DFT results

At the r2SCAN+rVV10 level, Cs3Pu2ZrSe6 (C2/m) shows an average QTAIM charge of Cs of 0.76 e, an average QTAIM charge of Pu of 1.65 e, an average QTAIM charge of Zr of 1.99 e and an average QTAIM charge of Se of -1.26 e. At the DFT (r2SCAN) level, HfBe2 (P6/mmm) shows an E_f of -0.20 eV per atom. According to DFT (r2SCAN), Y2B3C2 (Cmmm) has a small-sphere absorption in water over the 400–700 nm range of 20 μm²/μm³ and a small-sphere absorption in water over the 700–1350 nm range of 13 μm²/μm³. According to DFT (r2SCAN), Ca3Zn2Si2 (C2/m) has a ħω_p of 3.24 eV, an rms Fermi velocity ⟨v_F²⟩^(1/2) of 4.74 ×10⁵ m/s, an electrical resistivity times electron MFP of 24.1 ×10⁻¹⁶ Ω m², an ω_p,min of 1.93 eV, a largest principal value of ω_p of 4.02 eV and an electrical resistivity times electron mean free path (ρ·λ) for transport along the best axis of 15.7 ×10⁻¹⁶ Ω m². According to DFT (r2SCAN), Rh2TiGe (I4/mmm) has an EFG V_zz (Rh) of -1.51 ×10²¹ V/m², a η_Q(Rh) of 0.00, an EFG V_zz (Ti) of -1.86 ×10²¹ V/m², a η_Q(Ti) of 0.00, an absolute value of eQV_zz/h at the titanium nucleus of 11.1 MHz and a highest-frequency Ti NQR line of 2.38 MHz. According to DFT (r2SCAN), La3Zn3Ge2SbO14 (P321) has an absolute value of eQV_zz/h at the zinc nucleus of 20.5 MHz, a highest-frequency Zn NQR line of 6.10 MHz, an EFG V_zz (Ge) of -4.24 ×10²¹ V/m², a η_Q(Ge) of 0.00, an absolute value of eQV_zz/h at the germanium nucleus of 20.1 MHz and a highest-frequency Ge NQR line of 3.35 MHz. At the r2SCAN+rVV10 level, CsLiZnTe2 (I-4m2) shows a density-of-states mass of conduction electrons of 0.23 mₑ, a conduction band effective density of states N_c at 300 K of 2.7e+18 per cm³, an E_CB2 − E_CB1 of 0.91 eV, a hole effective mass m_h* of 0.87 mₑ, a m_dh* of 2.4 mₑ and a valence band effective density of states N_v at 300 K of 9.2e+19 per cm³. At the DFT (r2SCAN) level, Ir2Zn6Ga (C2/m) shows an average QTAIM charge of Ir of -1.01 e, an average QTAIM charge of Zn of 0.24 e and an average QTAIM charge of Ga of 0.58 e. At the r2SCAN+U+rVV10 shifted to the HSE06 gap level, TlCoIrCl6 (C2) shows a refractive index n along [100] at λ = 589 nm of 2.03, a refractive index for 589 nm light polarised parallel to the b-axis of 2.03 and a n (E ∥ c, λ = 589 nm) of 2.04. At the DFT (r2SCAN) level, YbSn (P4/mmm) shows a ρλ along the worst axis of 27.0 ×10⁻¹⁶ Ω m². According to DFT (r2SCAN), LaYIr4 (F-43m) has a compression modulus of 198 GPa. At the DFT (r2SCAN) level, Ti2MoCo (P4/mmm) shows an electronic DOS at the Fermi energy of 0.68 per eV per atom. At the DFT (r2SCAN) level, Fe3NiN (Cmcm) shows a V/N of 10.4 Å³/atom. At the DFT (r2SCAN) level, KIrS2 (R-3m) shows a basal-plane hole effective mass of 0.81 mₑ and a m_h* (∥ c) of 2.0 mₑ. At the r2SCAN+rVV10 shifted to the HSE06 gap level, TlGa3Cl8 (C2/m) shows a refractive index for 589 nm light polarised parallel to the b-axis of 1.82, a refractive index at 589 nm in a direction 3° from the a axis of 1.83 and a refractive index at 589 nm nearly normal to the ab plane of 1.86. At the DFT (r2SCAN) level, Rh2In2Sn (P4/mbm) shows a d_NN(Rh–Sn) of 2.67 Å and a d_NN(Rh–In) of 2.73 Å.